Simulation summary

Crystal, Space group, Case, Method, Remark, Result
TiNbMoCo, Imm2, "(100) surface, 6.4 Å film", PBEsol, -, mean nearest-neighbour distance 2.467 Å; film thickness (nucleus to nucleus) 4.897 Å; shortest interatomic distance 2.396 Å
PbSnIn₂Au₈Sb₄, Cmmm, -, PBEsol, -, enthalpy of formation -0.1 eV/atom
Al₂PdPtBa (110) surface, Cmme, 8.9 Å thick film, HISS, -, N(E) within ~0.2 eV of E_F 0.421 states/eV per atom
CuPt₃Mn, Cmcm, -, HSE06, not the ground state, total magnetic moment per atom 1.0 μB per atom
Pd3Au7, C2/m, "neutral Pd vacancy (next to 10 Au and 2 Pd), 30-atom cell", HSE06, -, N(E) within ~0.4 eV of E_F 0.252 states/eV per atom
Ge6TeSe5, Cm, "neutral He interstitial, 36-atom cell, from the pure elements", r2SCAN, -, energy of formation 1.0 eV
In₃Rh₂, P3̄m1, -, HSEsol, -, N(E) within ~0.2 eV of E_F 0.531 states/eV per atom
NbNi, P4/mmm, -, PBEsol+DMFT, -, largest long-lived d-shell local moment in the paramagnetic state 0.111 μ_B; largest unscreened (instantaneous) d-shell local moment 1.744 μ_B; quasi-particle mass in units of the bare band mass 1.266
In3Ga2Al3P8, Pm, "neutral P interstitial, 32-atom cell, from the pure elements", BEEF-vdW, doubtful: it includes the strain energy of another functional's geometry, energy of formation 3.2 eV
Zn₄Ag₄TaSc₇, I4/mmm, small pair separation, BEEF-vdW, -, N(E) within ~0.4 eV of E_F 0.952 states/eV per atom
HgCd₂SSe₂ (100) surface, I4̄m2, 6.4 Å thick film, PBEsol, -, CBM depth below vacuum 4.4 eV
PtBa₃As₄, Immm, "neutral Ba vacancy defect (8-fold site), 40-atom supercell, elemental reference states", vdW-DF-cx, doubtful: it includes the strain energy of another functional's geometry, energy of formation 3.7 eV
Ni2SiO4, Fd-3m, "Te substituting for Ni, 1 in 8", HSE06, -, calculated widest band gap in the vicinity of the Fermi level 2.074 eV; calculated E_LUMO − E_HOMO 2.074 eV; total spin moment m_s of the cell 14 μ_B; max. atomic spin moment m_s 1.746 μ_B
Al₂Au₂YSr, Pmn2₁, -, r2SCAN+rVV10, doubtful: it includes the strain energy of another functional's geometry, mixing energy relative to SrAuAl and YAuAl in the Pnma structure 39.99 meV/atom
GaAlAsSb, R3m, "(11-20) surface, 6.3 Å film", LDA, -, CBM depth below vacuum 4.9 eV
RbCoF₃ (rubidium cobalt trifluoride), P4/mmm, "Co-site Cu, 1 in every 6 substituted", r2SCAN-L, "doubtful: the cells may be in different spin or electronic states, so their differences needn't come from the stated change", N(E) within ~0.4 eV of E_F 0.456 states/eV per atom